Calculated properties

Q: What does HSE06 give for the (100) face of Ru-Co-Ni-Al compound Ru$_{3}$Co$_{3}$Ni$_{2}$Al$_{4}$ [P2/m] (6.1 Å thick) (remark: doubtful)?
A: The workfunction is 4.85 eV.

Task: estimate the r2SCAN result for the (111) face of scandium tin nitride (Sc$_{6}$Sn$_{2}$N) [Fm$\bar{3}$m] (10.3 Å thick).
Answer: workfunction 3.82 eV

Q: What does PBEsol give for Zn replacing Al (site 2 of 4) in Hf-W-Al compound Hf$_{3}$WAl$_{8}$ [R3m] (1 out of 32)?
A: The near-Fermi-level density of states (DOS, window half-width ≈ 0.4 eV) is 0.459 states/eV per atom.

Q: What does MACE-MPA-0 (machine-learned potential) give for wolframite-type ScTaO$_{4}$ [P2/c]?
A: The mean atomic volume is 12.0 A^3/atom.

Task: estimate the vdW-DF2 result for the (110) face of Mg-Ir-Rh-Al compound MgIrRhAl [F$\bar{4}$3m] (6.4 Å thick).
Answer: workfunction 4.74 eV

Task: estimate the PBEsol result for the (100) surface of USiS [P4/nmm] (3.7 Å film).
Answer: ⟨d$_{NN}$⟩ 2.512 Å, separation of the film's two opposite outermost atomic planes 3.588 Å and minimum interatomic distance 2.255 Å

Q: What does r2SCAN give for BiIn3Se6 [P21/m]?
A: The CBM effective mass is 0.34 m_e.

Q: What does HSE06 give for In replacing Au in Yb-Au compound YbAu$_{4}$ [C2/m] (1 out of 24) (remark: doubtful)?
A: The near-Fermi-level density of states (DOS, window half-width ≈ 0.4 eV) is 0.372 states/eV per atom.

Task: estimate the DD-r2SCANH result for Cr replacing Mg in magnesium aluminum oxide (MgAl$_{2}$O$_{4}$) [I4$_{1}$/amd] (1 out of 4) (remark: doubtful: the run may have ended in a false, metastable or unconverged electronic or spin state).
Answer: calculated largest eigenvalue gap in the neighborhood of the Fermi level 2.160 eV and calculated occupied-unoccupied gap 0.000 eV

Task: estimate the BEEF-vdW result for a neutral Co monovacancy in Np-Co compound NpCo$_{2}$ [Fd$\bar{3}$m] (calculated in a cell of 24 atoms).
Answer: near-Fermi-level density of states (DOS, window half-width ≈ 0.4 eV) 1.971 states/eV per atom, near-E$_{F}$ spin polarization 42.38 %, net μ$_{spin}$ per cell 19.02 Bohr magnetons and maximum local spin moment 3.156 Bohr magnetons

Q: What does r2SCAN+D3(BJ) give for Pd4Te3SeI8 [Cm]?
A: The E$_{form}$ is -0.43 eV atom⁻¹.

Task: estimate the SOGGA result for the (110) face of Mn-Fe-Ni compound MnFe$_{3}$Ni [I4mm] (7.9 Å thick).
Answer: near-Fermi-level density of states (DOS, window half-width ≈ 0.2 eV) 1.468 states/eV per atom, near-E$_{F}$ spin polarization -18.87 % and maximum local spin moment 2.772 Bohr magnetons

Q: What does r2SCAN give for a neutral Ge vacancy in SnGeSi2O8 [P2/m] (48-atom cell, from the pure elements)?
A: The energy of formation is 12.14 eV.

Task: estimate the r2SCAN result for a neutral S monovacancy (site 1 of 2) in Cd$_{3}$SSe$_{2}$ [P3m1] (36-atom cell, μ$_{i}$ = μ$_{i}$(pure element)).
Answer: energy of formation 3.11 eV

Q: What does r2SCAN give for the (010) surface of HfZrW2C4 [C2/m] (6.3 Å film)?
A: The ⟨d$_{NN}$⟩ is 2.083 Å, the separation of the film's two opposite outermost atomic planes is 4.768 Å and the minimum interatomic distance is 1.992 Å.

Q: What does r2SCAN+rVV10 give for Si substituting for Zn in zinc-blende ZnS [F-43m] (1 in 16)?
A: The energy of substitution is 3.58 eV.

Task: estimate the optB88-vdW result for cristobalite-type GeO$_{2}$ [P4$_{1}$2$_{1}$2].
Answer: calculated largest eigenvalue gap in the neighborhood of the Fermi level 3.505 eV and calculated occupied-unoccupied gap 3.505 eV
In the lab, GeO2 (rutile, P42/mnm) shows a band gap of 4.68 eV.

Task: estimate the r2SCAN+rVV10 result for Ge replacing Sb in RbSbF$_{3}$Br [P$\bar{1}$] (1 out of 6).
Answer: net μ$_{spin}$ per cell 1 Bohr magnetons

Task: estimate the HSE06 result for the (110) face of CuAsO$_{4}$ [I4$_{1}$md] (4.5 Å thick).
Answer: IP 9.39 eV

Q: What does r2SCAN+rVV10 give for Cu replacing Ni in Sc-Ni-Au compound Sc$_{3}$NiAu$_{2}$ [P4/mmm] (1 out of 4)?
A: The near-Fermi-level density of states (DOS, window half-width ≈ 0.4 eV) is 0.696 states/eV per atom.

Task: estimate the HISS result for the (11-20) surface of Zr2Pd3NiAl2 [P3m1] (10.5 Å film).
Answer: workfunction 4.28 eV

Task: estimate the r2SCAN result for Ag$_{2}$Al$_{2}$S$_{2}$TeSe [P1].
Answer: bulk modulus K 59 GPa

Task: estimate the r2SCAN result for ordered Sr$_{0.75}$Ca$_{0.25}$O [Pm$\bar{3}$m].
Answer: CBM effective mass 0.53 m_e

Task: estimate the r2SCAN result for the Ca-Cu-Sn compound CaCuSn [P31m].
Answer: unit cell dimension a 7.415 Å and unit cell dimension c 4.098 Å